Crystal  Symmetry  System  Method  Remark  Result
YAg2Si2  I4/mmm  point defect Ti(Y), 1 in 5  r2SCAN+rVV10  -  substitution energy 2.7 eV
FeCu4S4  I-42m  point defect v(Fe)^{0}, 36-atom cell  HSE06 hybrid DFT  -  density of states within about 0.4 eV of the Fermi level 0.349 states/eV per atom; spin polarisation near the Fermi level 40.40 %; net spin moment of the cell 10.99 μB; largest spin moment on one atom 3.519 μB
Zn3Ga2Ge3N8  Cmm2  In substituting for Ga (site 1 of 2), 1 in 4  r2SCAN meta-GGA  -  lattice constant a 6.396 Å; lattice constant b 6.408 Å; lattice constant c 9.218 Å; mean distance from the doped site to its 4 nearest neighbours 2.135 Å; change in volume per atom 2.133 %
Zr3Se4Te2  C2/m  freestanding sheet, 2 layers  r2SCAN+D3(BJ)  -  mean distance to the nearest neighbour 2.726 Å; height between the outermost atoms 10.21 Å; mean spacing of the layers 6.476 Å
MgBeSn2P4  I-4  point defect Zn(Mg), 1 in 4  HSE06 hybrid DFT  -  calculated widest gap near the Fermi level 1.925 eV; calculated gap between filled and empty levels 1.925 eV
Nb2WMo4  R3m  point defect Cr(Mo) (next to 4 Mo and 4 Nb), 1 in 16  r2SCAN+rVV10  -  density of states within about 0.4 eV of the Fermi level 0.492 states/eV per atom
ScBiSe3 (010) surface  P2_1/m  5.9 Å film  WC  -  ionization energy 5.0 eV
GaAl4N5  Cm  point defect v(Al)^{0} (site 3 of 4), 50-atom cell  HSE06 hybrid DFT  -  calculated widest gap near the Fermi level 2.154 eV; calculated gap between filled and empty levels 1.400 eV; net spin moment of the cell 3 μB; largest spin moment on one atom 0.502 μB
CoAuSn4  P4/mmm  -  HSE06 hybrid DFT  -  density of states within about 0.4 eV of the Fermi level 0.374 states/eV per atom
HfMo3Se2Te6  P3m1  point defect Sb(Te) (site 6 of 6), 1 in 24  optB88-vdW  -  density of states within about 0.4 eV of the Fermi level 0.262 states/eV per atom
RbNaS  P4/nmm  -  HSE06 hybrid DFT  -  calculated band gap 3.4 eV
ScCuIn  P6_3/mmc  point defect v(Cu)^{0}, 36-atom cell  r2SCAN meta-GGA  -  density of states within about 0.4 eV of the Fermi level 0.651 states/eV per atom
CrSe2  P-3m1  -  r2SCAN+rVV10  -  net moment 0.8 μB/atom
FeF3  I4_1/amd  point defect Pb(Fe), 1 in 8  mBEEF  -  net spin moment of the cell 4 μB; largest spin moment on one atom 4.270 μB
Fr4AuCl3  Cmmm  neutral Fr vacancy (next to 1 Au and 5 Cl), 32-atom cell  r2SCAN meta-GGA  -  calculated widest gap near the Fermi level 3.489 eV; calculated gap between filled and empty levels 0.000 eV
HfZr3N4  P4/mmm  -  mBEEF  doubtful: it includes the strain energy of another functional's geometry  energy of formation -1.8 eV/atom